DFT results

zirconium tungsten nitride ZrWN in #156, cell parameters taken from ZrWC by DFT (PBEsol) → elastic modulus C13 151.8 GPa, elastic modulus C33 354.1 GPa, elastic modulus C44 89.86 GPa, direction-averaged ω_p 5.135 eV, unscreened plasma energy in the basal plane 4.904 eV, free-carrier plasma energy in the c direction 5.568 eV
Ti2Pt2GeSi in P-4m2 by DFT (PBEsol) → elastic modulus C13 143.6 GPa, elastic modulus C33 235.0 GPa, elastic modulus C44 90.97 GPa, VRH Poisson's ratio 0.325, longitudinal sound velocity v_l (polycrystalline) 5.272 km s⁻¹, polycrystalline transverse sound velocity 2.686 km s⁻¹
Nb-Cu-Ir compound NbCu2Ir in #123 by DFT (r2SCAN) → elastic modulus C13 173.4 GPa, elastic modulus C33 215.0 GPa, elastic modulus C44 72.39 GPa, direction-averaged ω_p 5.566 eV, unscreened plasma energy in the basal plane 6.243 eV, free-carrier plasma energy in the c direction 3.872 eV
In-Au-Pd-Sn compound InAuPdSn in #156 by DFT (PBEsol) → elastic modulus C13 85.88 GPa, elastic modulus C33 178.9 GPa, elastic modulus C44 45.81 GPa, direction-averaged ω_p 7.158 eV, unscreened plasma energy in the basal plane 7.821 eV, free-carrier plasma energy in the c direction 5.601 eV
MgPbSe2 in R-3m by DFT (PBEsol) → elastic modulus C13 43.99 GPa, elastic modulus C33 96.67 GPa, elastic modulus C44 39.99 GPa, VRH Poisson's ratio 0.279, longitudinal sound velocity v_l (polycrystalline) 3.879 km s⁻¹, polycrystalline transverse sound velocity 2.149 km s⁻¹
Ge2 Si1 Ta1 in #166 by DFT (PBEsol) → elastic modulus C13 127.3 GPa, elastic modulus C33 205.2 GPa, elastic modulus C44 121.2 GPa, direction-averaged ω_p 5.749 eV, unscreened plasma energy in the basal plane 5.773 eV, free-carrier plasma energy in the c direction 5.702 eV
Pb3 S1 Te2 in #164 by DFT (PBEsol) → elastic modulus C13 38.21 GPa, elastic modulus C33 68.45 GPa, elastic modulus C44 46.43 GPa, VRH Poisson's ratio 0.260, longitudinal sound velocity v_l (polycrystalline) 3.248 km s⁻¹, polycrystalline transverse sound velocity 1.850 km s⁻¹
hexagonal MoP, external pressure of 8 GPa by DFT (PBEsol) → elastic modulus C13 196.7 GPa, elastic modulus C33 570.9 GPa, elastic modulus C44 205.4 GPa, VRH Poisson's ratio 0.257, longitudinal sound velocity v_l (polycrystalline) 7.928 km s⁻¹, polycrystalline transverse sound velocity 4.537 km s⁻¹
ordered AlAs0.75Sb0.25 in #121 by DFT (PBEsol) → elastic modulus C13 50.41 GPa, elastic modulus C33 98.91 GPa, elastic modulus C44 46.78 GPa, VRH Poisson's ratio 0.271, empirically estimated Vickers hardness 5.454 GPa, longitudinal sound velocity v_l (polycrystalline) 5.452 km s⁻¹
TiVC2 in P4/mmm by DFT (PBEsol) → elastic modulus C13 123.1 GPa, elastic modulus C33 650.8 GPa, elastic modulus C44 197.1 GPa, direction-averaged ω_p 5.078 eV, unscreened plasma energy in the basal plane 4.783 eV, free-carrier plasma energy in the c direction 5.622 eV
ZrTaN2 in P-6m2 by DFT (PBEsol) → elastic modulus C13 173.1 GPa, elastic modulus C33 590.2 GPa, elastic modulus C44 148.6 GPa, direction-averaged ω_p 4.503 eV, unscreened plasma energy in the basal plane 3.668 eV, free-carrier plasma energy in the c direction 5.824 eV
Ru-Mo-Ni compound Ru2MoNi in #187 by DFT (PBEsol) → elastic modulus C13 192.5 GPa, elastic modulus C33 495.0 GPa, elastic modulus C44 112.8 GPa, VRH Poisson's ratio 0.316, longitudinal sound velocity v_l (polycrystalline) 6.311 km s⁻¹, polycrystalline transverse sound velocity 3.274 km s⁻¹
C1 Hf1 P1 Ti1 in #156 by DFT (PBEsol) → elastic modulus C13 143.3 GPa, elastic modulus C33 244.1 GPa, elastic modulus C44 51.34 GPa, direction-averaged ω_p 3.665 eV, unscreened plasma energy in the basal plane 3.740 eV, free-carrier plasma energy in the c direction 3.512 eV
ordered MoAs0.5Sb0.5 in #187 by DFT (r2SCAN) → elastic modulus C13 139.1 GPa, elastic modulus C33 355.1 GPa, elastic modulus C44 142.4 GPa, VRH Poisson's ratio 0.261, longitudinal sound velocity v_l (polycrystalline) 5.774 km s⁻¹, polycrystalline transverse sound velocity 3.283 km s⁻¹
Mo-W compound MoW2 in #139, cell parameters taken from NbW2 by DFT (PBEsol) → elastic modulus C13 162.3 GPa, elastic modulus C33 457.6 GPa, elastic modulus C44 117.5 GPa, VRH Poisson's ratio 0.289, longitudinal sound velocity v_l (polycrystalline) 5.242 km s⁻¹, polycrystalline transverse sound velocity 2.857 km s⁻¹
lithium gallium selenide LiGaSe2 in #122 by DFT-LDA → elastic modulus C13 38.38 GPa, elastic modulus C33 58.88 GPa, elastic modulus C44 27.17 GPa, VRH Poisson's ratio 0.320, longitudinal sound velocity v_l (polycrystalline) 3.909 km s⁻¹, polycrystalline transverse sound velocity 2.013 km s⁻¹
AlB2-type NbB2 in #191 by DFT (r2SCAN) → elastic modulus C13 194.0 GPa, elastic modulus C33 439.1 GPa, elastic modulus C44 229.0 GPa, direction-averaged ω_p 8.646 eV, unscreened plasma energy in the basal plane 8.517 eV, free-carrier plasma energy in the c direction 8.899 eV
Al2 As1 In1 P2 in #119 by DFT (PBEsol) → elastic modulus C13 57.76 GPa, elastic modulus C33 107.8 GPa, elastic modulus C44 50.68 GPa, VRH Poisson's ratio 0.280, empirically estimated Vickers hardness 5.858 GPa, longitudinal sound velocity v_l (polycrystalline) 5.849 km s⁻¹
niobium arsenide NbAs in #187 by DFT-LDA → elastic modulus C13 152.0 GPa, elastic modulus C33 370.7 GPa, elastic modulus C44 189.9 GPa, VRH Poisson's ratio 0.249, longitudinal sound velocity v_l (polycrystalline) 6.323 km s⁻¹, polycrystalline transverse sound velocity 3.657 km s⁻¹
Be1 Li1 P1 S4 in #82 by DFT (PBEsol) → elastic modulus C13 31.80 GPa, elastic modulus C33 50.59 GPa, elastic modulus C44 30.02 GPa, VRH Poisson's ratio 0.275, longitudinal sound velocity v_l (polycrystalline) 5.378 km s⁻¹, polycrystalline transverse sound velocity 2.995 km s⁻¹
Li2CN2 in I4/mmm by DFT (PBEsol) → elastic modulus C13 43.70 GPa, elastic modulus C33 139.5 GPa, elastic modulus C44 6.43 GPa, VRH Poisson's ratio 0.365
C1 N1 Na1 O1 in #160 by DFT (PBEsol) → elastic modulus C13 20.67 GPa, elastic modulus C33 94.13 GPa, elastic modulus C44 0.53 GPa, VRH Poisson's ratio 0.406
Pt-Cu-Al compound PtCu2Al in #164 by DFT (PBEsol) → elastic modulus C13 111.3 GPa, elastic modulus C33 308.4 GPa, elastic modulus C44 61.45 GPa, direction-averaged ω_p 6.473 eV, unscreened plasma energy in the basal plane 7.294 eV, free-carrier plasma energy in the c direction 4.394 eV
Ag-In-Au compound Ag2InAu in #123 by DFT (PBEsol) → elastic modulus C13 95.78 GPa, elastic modulus C33 135.1 GPa, elastic modulus C44 34.02 GPa, direction-averaged ω_p 8.315 eV, unscreened plasma energy in the basal plane 8.541 eV, free-carrier plasma energy in the c direction 7.844 eV
thallium yttrium sulfide TlYS2 in #166 by DFT (PBEsol) → elastic modulus C13 34.11 GPa, elastic modulus C33 90.67 GPa, elastic modulus C44 31.34 GPa, VRH Poisson's ratio 0.261, longitudinal sound velocity v_l (polycrystalline) 3.917 km s⁻¹, polycrystalline transverse sound velocity 2.229 km s⁻¹
Ti2RuAl in P4/mmm by DFT (PBEsol) → elastic modulus C13 141.7 GPa, elastic modulus C33 180.2 GPa, elastic modulus C44 76.00 GPa, direction-averaged ω_p 3.581 eV, unscreened plasma energy in the basal plane 3.840 eV, free-carrier plasma energy in the c direction 2.998 eV
Ti-Ru-Mo compound Ti2RuMo in #123 by DFT (r2SCAN) → elastic modulus C13 129.4 GPa, elastic modulus C33 334.5 GPa, elastic modulus C44 72.06 GPa, VRH Poisson's ratio 0.327, longitudinal sound velocity v_l (polycrystalline) 6.188 km s⁻¹, polycrystalline transverse sound velocity 3.135 km s⁻¹
zirconium tantalum carbide ZrTaC2 in #123 by DFT (PBEsol) → elastic modulus C13 113.2 GPa, elastic modulus C33 664.3 GPa, elastic modulus C44 186.4 GPa, direction-averaged ω_p 6.353 eV, unscreened plasma energy in the basal plane 6.249 eV, free-carrier plasma energy in the c direction 6.556 eV
palladium platinum germanide PdPtGe in #119 by DFT (r2SCAN) → elastic modulus C13 154.4 GPa, elastic modulus C33 193.8 GPa, elastic modulus C44 50.88 GPa, VRH Poisson's ratio 0.386, longitudinal sound velocity v_l (polycrystalline) 4.311 km s⁻¹, polycrystalline transverse sound velocity 1.860 km s⁻¹
Ti-Ta-W compound TiTaW2 in #123 by DFT (PBE) → elastic modulus C13 178.4 GPa, elastic modulus C33 300.9 GPa, elastic modulus C44 67.98 GPa, VRH Poisson's ratio 0.363, longitudinal sound velocity v_l (polycrystalline) 4.529 km s⁻¹, polycrystalline transverse sound velocity 2.100 km s⁻¹
MgCdTe2 in P-4m2 by DFT (PBEsol) → elastic modulus C13 33.45 GPa, elastic modulus C33 47.90 GPa, elastic modulus C44 17.48 GPa, VRH Poisson's ratio 0.352, longitudinal sound velocity v_l (polycrystalline) 3.403 km s⁻¹, polycrystalline transverse sound velocity 1.624 km s⁻¹
ilmenite-type MgGeO3 in R-3, at 8 GPa by DFT (PBEsol) → elastic modulus C13 117.8 GPa, elastic modulus C33 329.0 GPa, elastic modulus C44 101.3 GPa, VRH Poisson's ratio 0.280, longitudinal sound velocity v_l (polycrystalline) 8.386 km s⁻¹, polycrystalline transverse sound velocity 4.639 km s⁻¹ [experiment: MgGeO3 (ilmenite structure, R-3) at ambient pressure: longitudinal speed of sound 7.97 km/s (polycrystal), transverse speed of sound 4.21 km/s (polycrystal)]